First-principles data

Task: estimate the DFT-r2SCAN result for Rb4Mg3H10 (I4/mmm).
Answer: mean electron mass 0.71 electron masses

Task: estimate the DFT-r2SCAN result for GaMg4 (Imma, orthorhombic).
Answer: interband ε2 (0.5 eV) 145, interband ε2 (0.75 eV) 86, interband ε2 (1 eV) 68, interband ε2 (1.25 eV) 60, interband ε2 (1.5 eV) 45 and interband ε2 (2 eV) 21

Task: estimate the DFT-r2SCAN result for CaInNi (Pnma, orthorhombic).
Answer: nearest neighbours (Ni–In) 2.68 Å and nearest neighbours (Ca–Ni) 3.01 Å

Q: What does DFT-r2SCAN give for Hf3In2PdPt2Zn (Amm2, orthorhombic)?
A: The reflectance (450 nm) is 53 %, the reflectance (550 nm) is 53 %, the reflectance (633 nm) is 55 % and the reflectance (650 nm) is 54 %.

Q: What does DFT-r2SCAN give for Li6NaO6Sb (R-3m, rhombohedral)?
A: The hole mass (in the ab plane) is 1.4 m_e and the hole mass (along c) is 4.9 m_e.

Task: estimate the DFT-r2SCAN result for CaYbFeN2 (C2/m).
Answer: net moment 0.00 μB per atom

Q: What does DFT-r2SCAN give for Ge2InNaO6 (C2/c, monoclinic)?
A: The mean Bader basin volume (Na) is 8.5 Å³, the mean Bader basin volume (In) is 11.5 Å³, the mean Bader basin volume (Ge) is 7.7 Å³ and the mean Bader basin volume (O) is 15.1 Å³.

Q: What does r²SCAN+rVV10 give for C8H2ClIN2S2Se2 (Pc, monoclinic)?
A: The quadrupole coupling size (Cl) is 74.0 MHz and the highest NQR line (Cl) is 37.1 MHz.

Task: estimate the r²SCAN+U result for AgCl6CrLi2 (R3, rhombohedral).
Answer: effective density of valence states at 300 K 5.3e+20 per cm³, distance to the next valence band of its spin 0.03 eV and distance to the valence top of the other spin 0.07 eV

Q: What does DFT-r2SCAN give for AgLa2Rh3Sb4 (P-4m2, tetragonal)?
A: The electrons per atom (filled shells, Ag 4d) is 9.8, the band centre from the Fermi level (filled shells, Ag 4d) is -5.50 eV, the electrons per atom (filled shells, Sb 5s) is 1.5, the band centre from the Fermi level (filled shells, Sb 5s) is -10.10 eV, the electrons per atom (filled shells, Sb 5p) is 3.4 and the band centre from the Fermi level (filled shells, Sb 5p) is -3.66 eV.

Q: What does DFT-r2SCAN give for CoGaRuTa (F-43m, cubic)?
A: The colour CIELAB (L*) is 74, the colour CIELAB (a*) is 0.00, the colour CIELAB (b*) is -3 and the colour CIELAB (C*) is 3.

Task: estimate the DFT-r2SCAN result for Fe2InSc8 (Imm2, orthorhombic).
Answer: electrons per atom (filled shells, Sc 3d) 1.9, band centre from the Fermi level (filled shells, Sc 3d) -1.16 eV, electrons per atom (filled shells, Fe 3d) 6.9, band centre from the Fermi level (filled shells, Fe 3d) -1.79 eV, electrons per atom (filled shells, In 5s) 1.3 and band centre from the Fermi level (filled shells, In 5s) -6.17 eV

Q: What does DFT-r2SCAN give for PdSi3Sr2 (P6/mmm, hexagonal)?
A: The unscreened plasma energy of free electrons is 2.98 eV, the lowest plasmon is 13.31 eV, the sunlight absorbed by an opaque piece is 57 %, the daylight through a 10 nm film is 39 %, the width of hyperbolic range is 0.00 eV and the mean interband ε2 from 800 to 2500 nm is 17.

Task: estimate the DFT-r2SCAN result for Ni6AuZn2 (C2/m).
Answer: volume 11.8 Å³ per atom

Q: What does DFT-r2SCAN give for CrIn5Sr (P4/mmm, tetragonal)?
A: The theoretical band gap is 0.00 eV.

Task: estimate the DFT-r2SCAN result for Sc4SnCBi (Cmcm).
Answer: unscreened plasma energy of free electrons 2.13 eV, least unscreened plasma energy over polarisations 2.01 eV, lowest plasmon 14.96 eV, sunlight absorbed by an opaque piece 55 %, daylight through a 10 nm film 29 % and width of hyperbolic range 0.00 eV